formula & case & functional & remark & ΔG‡ at 80 °C (maximum rise in G from the reactants or any prior minimum) [kJ mol⁻¹] & log10 of the Eyring rate constant per bond (s⁻¹) at 80 °C and 1 M etchant & ΔG‡ at 160 °C (maximum rise in G from the reactants or any prior minimum) [kJ mol⁻¹] & log10 of the Eyring rate constant per bond (s⁻¹) at 160 °C and 1 M etchant \\
\hline
Si–O bond scission in Si(CH3)(OH)2-OH, a molecular model of low-k organosilicate glass, via acidic hydrolysis with H3O⁺ in water & 3 additional explicit water molecules, 1 M etchant, associative mechanism & ωB97M-V/SMD//B3LYP-D4 & this method missed its lab check; the change with temperature is unreliable; probably too high, as the hydronium must stay beside the bond & 87.7 & -0.1 & 103.7 & 0.5 \\
aqueous cleavage of the Hf-O bond of Hf(OH)3-OY(OH)2(H2O) (a cluster model of doped or mixed HfO2) by acid hydrolysis with H3O⁺ & reactants plus 3 explicit H2O, etchant conc. 1 M, hydrolysis route & ωB97M-V/SMD//B3LYP-D4 & this method missed its lab check; the change with temperature is unreliable; the metal has fewer neighbors than in many solids, so may react far more easily than its film; the metal may hold too few waters; ωB97M-V's barriers on metals are below measured ones; forms with a further bridge, which can be much lower, were left out & 53.1 & 5.0 & 53.3 & 6.5 \\